First-principles data

Within r²SCAN, InGaY₂N₄ in #160 (remark: doubtful) is found to have a mean electronic relative permittivity of 6.849 and a long-wavelength refractive index (mean over directions) of 2.617.
SnGe8Pb3 in Pmm2 (at 0.5 GPa) was studied in HLE17, where its density of states within about 0.4 eV of the Fermi level equals 0.143 states/eV per atom.
ZrGe in #216 was studied in r²SCAN, where its volume equals 28.7 Å³/atom.
Within PET-MAD-S 1.6 (machine-learned potential), NiAs-type AlAs in P63/mmc (+2.4% biaxial strain in the (0001) plane) is found to have an energy relative to the unstrained cell of 10.49 meV/atom and a mean in-plane stress, positive in tension of 3.751 GPa.